With ωB97M-V/SMD//B3LYP-D4 with no outer waters, we obtain for Ga(C₂H₆O₇P₂)(H₂O)₄⁺ (aq) (octahedral, singlet, ligand bound by 2 phosphoryl O, protonated at alcohol O and phosphoryl O ×2; ligand, in any protonation state: 1-hydroxyethane-1,1-diphosphonate) an intrinsic atomic orbital charge on Ga of 1.34 e, an intrinsic atomic orbital charge on the 1-hydroxyethane-1,1-diphosphonate ligand of -1.15 e, a mean intrinsic atomic orbital charge per water ligand of 0.20 e and an intrinsic atomic orbital charge on the most positive H of 0.453 e.
With ωB97M-V/SMD//B3LYP-D4 with no outer waters, we obtain for [Ga(NH₂OH)(OH)(H₂O)₄]2+ in water (octahedral, singlet, ligand bound by 1 O on N, protonated at amine N; ligand, in any protonation state: hydroxylamine) an intrinsic atomic orbital charge on Ga of 1.34 e, an intrinsic atomic orbital charge on the NH2OH ligand of 0.28 e, a mean intrinsic atomic orbital charge per water ligand of 0.23 e, an intrinsic atomic orbital charge on the hydroxide ligand of -0.53 e and an intrinsic atomic orbital charge on the most positive H of 0.451 e.
Calculations on aqueous [Ga(C2O4)(OH)(H2O)3] (octahedral, singlet, ligand bound by 2 carboxyl O; ligand, in any protonation state: oxalate) with ωB97M-V/SMD//B3LYP-D4 with no outer waters yield an intrinsic atomic orbital charge on Ga of 1.33 e, an intrinsic atomic orbital charge on the oxalate ligand of -1.40 e, a mean intrinsic atomic orbital charge per water ligand of 0.21 e, an intrinsic atomic orbital charge on the hydroxide ligand of -0.56 e and an intrinsic atomic orbital charge on the most positive H of 0.445 e.
With ωB97M-V/SMD//B3LYP-D4 with no outer waters, we obtain for Ga(CH₃N₅)(OH)₂(H₂O)₃⁺ (aq) (octahedral, singlet, ligand bound by 1 ring N, protonated at ring N; ligand, in any protonation state: 5-aminotetrazolate) an intrinsic atomic orbital charge on Ga of 1.28 e, an intrinsic atomic orbital charge on the 5-aminotetrazolate ligand of 0.25 e, a mean intrinsic atomic orbital charge per hydroxide ligand of -0.55 e, a mean intrinsic atomic orbital charge per water ligand of 0.19 e and an intrinsic atomic orbital charge on the most positive H of 0.439 e.